formula & space group & system & functional & remark & result \\
\hline
low-density a-InGaZnO$_{4}$ (ρ = 5.53 g/cm³) & - & Ga atom (neighbours O at 1.81, 1.84, 1.86 and 1.89 Å; nearest metal Zn at 3.12 Å), defect-free, quenched sample 8 & HSE06 ΔSCF on r2SCAN geometries & not checked against measurements; a learned potential made the glass & Ga 2p XPS binding energy shift vs. the mean over Ga atoms in the defect-free film 0.29 eV \\
monoclinic HfZrO$_{4}$ & P2$_{1}$ & aluminum on the zirconium site, an ordered alloy & r2SCAN with HSE06 band edges & the host's gap may be too narrow; the carriers probably lie mostly on the host's atoms; this method missed its lab check & transition level (1+/1-) above E$_{v}$ 1.17 eV; transition level (1+/1-) below E$_{c}$ 4.53 eV \\
Si (Fd-3m) with As on 0.463% of the Si sites (2.3×10²⁰ cm⁻³) & - & periodic array of neutral dopants, at the undoped r2SCAN lattice, no spin-orbit coupling & LAK on r2SCAN geometries & the same calculation in HSE06 missed its lab check & optical effective mass of the undoped host in the rigid-band approximation at the same electron concentration 0.317 mₑ; unscreened plasmon energy of the undoped host at matched electron density in the rigid-band approximation (RBA) 0.999 eV \\
NiAl & Pm-3m & free-standing 0.94 nm diameter [110] nanowire, 24 atoms per repeat, as Al12Ni12, 300 K, current along the wire & r2SCAN & not checked against measurements & Sharvin conductance 7.80 G₀; ballistic Landauer conductance per cross-sectional area G/A 0.869 ×10¹⁵ S/m²; ballistic conductance per unit area normalised by its bulk value 0.845; σ/σ$_{bulk}$ in the constant relaxation time approximation with τ = τ$_{bulk}$ 0.657 \\
thermal ALD of TaSi2 on Si-terminated TaSi2(10-12) from Ta(CH3)3Cl2, then SiH4, then H2 & - & doses: 10 Pa for 2 s then 100 Pa for 10 s then 100 Pa for 10 s, with 5 s purges & a mean-field microkinetic model on RPBE//rev-vdW-DF2 (worse than guessing on published processes) & this model missed its lab check; the model has no sink for the precursor's carbon, so any that stays limits growth; saturation is unsure, as dense layers rebuild the surface; no growth of TaSi2; that may be false, as this functional puts deposition too far uphill & net growth per cycle (GPC) of Si at 400 °C 0.00 atoms/nm²; net growth per cycle (GPC) of Ta at 400 °C 0.00 atoms/nm² \\
interstitial Cu in amorphous HfAl$_{2}$O$_{5}$ & - & Fermi level at mid-gap & r2SCAN & not checked against measurements; a learned potential made the glass & energetically favoured charge state 1 e \\
dissociative electron capture by gaseous FeI(CO)$_{2}$ to give Fe(CO)$_{2}$ + I⁻ & - & - & CCSD(T)//ωB97X-D3(BJ) & not checked against measurements; spin-contaminated & reaction threshold energy from thermochemistry at 0 K -0.14 eV \\
hexagonal LuPdAl & P-62m & - & TASK & not checked against measurements; the lattice has imaginary phonons at 295 K in one or more functionals & specific Sharvin conductance, (0001) plane 0.756 ×10¹⁵ S/m²; specific Sharvin conductance, (10-10) plane 0.463 ×10¹⁵ S/m²; specific Sharvin conductance, (11-20) plane 0.472 ×10¹⁵ S/m²; specific Sharvin conductance, (10-11) plane 0.759 ×10¹⁵ S/m²; orientation-averaged ballistic conductance per unit area 0.631 ×10¹⁵ S/m² \\
non-crystalline In–Ga–Zn oxide with [In]:[Ga]:[Zn] = 3:1:1 & - & O atom (bonded to 3 In and 1 Ga; 3.16 Å from the defect) at an O vacancy (charge +2; the missing O was bonded to 2 In and 1 Ga; nearest metals Ga at 1.9 Å, In at 2.2 Å, In at 2.2 Å, In at 3.4 Å and In at 3.8 Å) & HSE06 on r2SCAN geometries & such values missed their lab check; a learned potential made the glass; includes a lasting rearrangement of the glass & oxygen-17 quadrupolar coupling C_Q -1.61 MHz \\
AlH(CH3)2 adsorbed on Al-terminated Al3Ta(110) & - & - & optB88-vdW//rev-vdW-DF2 & the same calculation in rev-vdW-DF2 missed its lab check on binding energies & Gibbs free energy change on adsorption (harmonic) at 200 °C and 10 Pa -0.23 eV; Gibbs free energy change on adsorption (harmonic) at 300 °C and 10 Pa 0.05 eV; Gibbs free energy change on adsorption (harmonic) at 400 °C and 10 Pa 0.33 eV \\
Co(PF$_{3}$)$_{3}$ adsorbate on the Al/Co-terminated CoAl(110) facet & - & - & RPBE//rev-vdW-DF2 & the same calculation in rev-vdW-DF2 missed its lab check; some starts fell apart, so it may be short-lived & formation energy referenced to solid Co and gas-phase HF, PH$_{3}$ and H$_{2}$ -4.43 eV \\
Mo(NH$_{2}$)(PF$_{3}$)$_{5}$ bound to the (001) face of β-Mo$_{2}$N terminated by both molybdenum and nitrogen & - & - & rev-vdW-DF2 & - & shortest F–Mo bond length between adsorbate and surface 2.41 angstrom; shortest N–Mo bond length between adsorbate and surface 2.19 angstrom; longest Mo-P bond length in the adsorbate 2.38 angstrom; longest F-P bond length in the adsorbate 1.65 angstrom; adsorbate Mo–N bond length 2.32 angstrom \\
gas-phase dissociative ionization e⁻ + MgH(iPr) → Mg(iPr) + H⁺ + 2 e⁻ & - & - & ωB97M-V//ωB97X-D3(BJ) & not checked against measurements & reaction threshold energy from thermochemistry at 0 K 16.41 eV \\
a free-standing (111) film of 3 cation layers cut from polar orthorhombic (Pca21) HfO2 & - & polar axis c, with 4 H2O taken up on each face and 1 × (H⁺ taken off on the positive face and H⁺ added on the negative face) per 45 Å² cell & r2SCAN+rVV10 & not checked against measurements; the lowest empty level may be a vacuum state; some molecules are loosely bound and turn easily; sensitive to the arrangement of H; the k-mesh can miss a band edge & electron affinity of the positive polar surface 1.36 eV; electron affinity of the negative polar surface 0.48 eV; calculated energy gap (counting any surface states) 4.82 eV \\
La-substituted polar orthorhombic Hf$_{0.5}$Zr$_{0.5}$O$_{2}$ with La on 6.25% of cation sites and 1.56% of the O sites vacant to compensate it & - & (001) film at -3% biaxial strain, one quasi-random Hf15Zr15La2O63 cell, uniform polarization reversal with oxygen crossing the cation planes, through Pbcm & PBEsol & the same calculation in r2SCAN+rVV10 missed its lab check; real films switch at far lower fields & forward-switching intrinsic E$_{c}$, from the steepest gradient of the energy–polarization path 19.2 MV/cm; backward-switching intrinsic E$_{c}$, from the steepest gradient of the energy–polarization path 16.9 MV/cm \\
CuZn & Pm-3m & antiphase boundary on (112), with a shift of 1/2[11-1] & r2SCAN & rough & excess volume per unit fault area, ΔV/A 0.02 angstrom \\
the gas-phase dissociative ionization e⁻ + B(CF3)3 → B(CF3)2⁺ (rearranged) + CF3 + 2 e⁻ & - & - & PBE0-D3(BJ)//ωB97X-D3(BJ) & not checked against measurements & reaction threshold energy from thermochemistry at 0 K 9.93 eV \\
Ti-doped wurtzite Al$_{0.67}$Sc$_{0.33}$N with Ti on 12.5% of cation sites and charge-compensating vacancies on 4.17% of cation sites & - & stress-free, one quasi-random Al24Sc16Ti6N48 cell, uniform polarization reversal through the layered hexagonal structure & HSE06 on r2SCAN+rVV10 geometries & not checked against measurements & polarization switching barrier 16.3 meV per formula unit \\
an isolated pair of neutral Sr and Nb atoms & - & lowest electronic state found, spin-unrestricted & scalar-relativistic Hartree-Fock & unlike r2SCAN's & N$_{α}$ − N$_{β}$ at R = 1.1 Å 3; N$_{α}$ − N$_{β}$ at R = 1.5 Å 5; N$_{α}$ − N$_{β}$ at R = 1.6 Å 5; N$_{α}$ − N$_{β}$ at R = 1.8 Å 5 \\
orthorhombic ZrSi & Cmcm & silicon self-interstitial, in an open site, not as a dumbbell, lowest such form found & PBEsol + dilute-defect thermodynamics & not checked against measurements & Arrhenius formation energy at 300 °C at exact stoichiometry 4.43 eV; apparent defect formation energy at 300 °C, 0.2 at.% excess Si 2.95 eV; apparent defect formation energy at 300 °C, 0.2 at.% excess Zr 6.87 eV \\
pristine Ru(0001) & - & tetrakis(ethylmethylamido)hafnium adsorbed on a full inhibitor layer of pyridine (bound by pyridine → pyridine*; 2.5 per nm²), less one molecule per cell,, 1.57 nm² cell, gas at 10 Pa & transition-state theory on optB88-vdW//r2SCAN+rVV10 & not checked against measurements; with estimated vibrations & log₁₀ of the equilibrium fractional surface coverage of the undissociated molecule at 250 °C, reactions excluded -3.7 \\
non-crystalline In–Ga–Zn oxide with [In]:[Ga]:[Zn] = 2:3:1 & - & O atom (neighbours Ga at 1.84 Å (which has 4 O), In at 2.12 Å (4 O), In at 2.24 Å (6 O); 3.26 Å from the defect) at an O vacancy (charge +1; the missing O was bonded to 2 In and 1 Ga; nearest metals In at 1.7 Å, Ga at 1.8 Å, In at 2.5 Å, Ga at 2.9 Å and Zn at 3.0 Å) & r2SCAN & not checked against measurements; a learned potential made the glass; this form is never the stable one in HSE06 & contact hyperfine parameter for O-17 -45.4 MHz; principal ¹⁷O HFCC (smallest in magnitude) -30.9 MHz; principal ¹⁷O HFCC (middle in magnitude) -30.9 MHz; ¹⁷O hyperfine tensor eigenvalue of greatest magnitude -74.4 MHz \\
cyclic CH$_{2}$CH$_{2}$CH$_{2}$CH$_{2}$CHCH adsorbed on the W(110) surface & - & - & r2SCAN+rVV10//rev-vdW-DF2 & the same calculation in rev-vdW-DF2 missed its lab check & E$_{ads}$ (negative if bound) -2.24 eV; formation energy referenced to gas-phase CH$_{4}$ and H$_{2}$ 3.67 eV \\
interstitial O in amorphous In-Ga-Zn oxide (In:Ga:Zn = 4:2:3) & - & charge -2, as an oxide ion, with O bonded to Zn at 2.05 Å, Zn at 2.08 Å, In at 2.19 Å, In at 2.34 Å & r2SCAN & a learned potential made the glass & highest harmonic wavenumber of the defect with the host atoms frozen 480 cm-1; Bader charge of that O -1.29 e \\
gas-phase reaction TaCl5(NCMe) → TaCl5 + MeCN & - & NCMe: acetonitrile & a collision-limit estimate on CCSD(T)//PBE0-D3(BJ) & not checked against measurements & upper limit of log10 k∞ (k∞ in s⁻¹) at 200 °C 9.2; upper limit of log10 k∞ (k∞ in s⁻¹) at 300 °C 10.7; upper limit of log10 k∞ (k∞ in s⁻¹) at 400 °C 11.8 \\
Mg-substituted polar orthorhombic ZrO$_{2}$ with Mg on 6.25% of cation sites and 3.12% of the O sites vacant to compensate it & - & stress-free, one quasi-random Zr30Mg2O62 cell, uniform polarization reversal through the tetragonal structure & HSE06 on r2SCAN+rVV10 geometries & - & calculated energy gap (at the transition state) 5.44 eV \\
hexagonal Zr$_{3}$Cu$_{4}$Ge$_{2}$ & P-62m & r2SCAN structure & r2SCAN + Boltzmann transport with a constant mean free path & this method missed its lab check & effective carrier density derived from the magnitude of the averaged Hall coefficient at 295 K 0.620 ×10²² cm⁻³; ratio of Hall mobility to mean free path (in nm) at 295 K 3.03 cm²/Vs \\
gas-phase dissociation InH3(NCMe)⁻ (in loosely held pieces) → InH2(NCMe)⁻ (as loosely held pieces) + H & - & NCMe: acetonitrile & ωB97M-V//ωB97X-D3(BJ) & not checked against measurements & D(0 K) 2.17 eV \\
amorphous indium gallium oxide (1:1 In:Ga) with one O replaced by N & - & at an O site originally bonded to Ga at 1.84 Å, Ga at 1.85 Å, In at 2.18 Å & HSE06 & a learned potential made the glass; not checked against measurements, and a related check on crystals missed; the RPA puts such levels lower in energy; one site in one model & transition level (1+/1-) below E$_{c}$ 1.30 eV \\
gaseous SiCl3(O2CH)⁺ & - & doublet, cation of: trichloro(formato)silane & ωB97X-D3(BJ) & - & shortest central atom–ligand distance d(Si–Cl) 1.969 angstrom; center-to-ligand d$_{max}$(Si–Cl) 2.067 angstrom; shortest central atom–ligand distance d(Si–O) 1.718 angstrom; center-to-ligand d$_{max}$(Si–O) 3.023 angstrom; smallest Cl–Si–Cl bond angle 112 degrees; maximum bond angle θ(Cl-Si-Cl) 117 degrees \\
a 5-atom In cluster on Si(111), with one H on each top Si atom & - & lowest form found, unreacted with the surface & r2SCAN+rVV10 & this method missed its lab check; a larger cell may hold a lower, longer shape; rests on an intact structure that is metastable against reacting with the surface & −E$_{form}$ per atom of the adsorbed cluster, relative to isolated adatoms (positive = stable) 0.82 eV; energy to remove one atom from the cluster as an isolated adatom 1.15 eV; E$_{bind}$ per atom, free-atom reference (positive = stable) 1.58 eV; energy required to break up into separate 3- and 2-atom clusters on the surface 2.12 eV \\
non-crystalline In–Ga–Zn oxide with [In]:[Ga]:[Zn] = 1:3:2 & - & O atom (bonded to 2 Ga and 1 Zn; 3.08 Å from the defect) at interstitial H (charge +1; as a hydroxyl; nearest metals Ga at 2.3 Å, Zn at 2.7 Å, In at 2.7 Å, Ga at 2.9 Å and In at 2.9 Å) & LAK on r2SCAN geometries & such values missed their lab check; a learned potential made the glass & oxygen-17 quadrupolar coupling C_Q 4.92 MHz \\